Q: What does LAK on r2SCAN geometries give for MgZnO2, Pmc2₁ phase, with 12.5% of Mg replaced by W (2.6 × 10^21 cm^-3) (ordered alloy supercell, periodic charge-neutral doping, pristine r2SCAN lattice constants, SOC not included) (remark: not checked against measurements; the host is distorted throughout the cell)?
A: The magnetic moment per dopant atom is 2 μB, the local magnetic moment of W is 1.38 μB and the magnetization on the sites adjacent to W is 0.23 μB.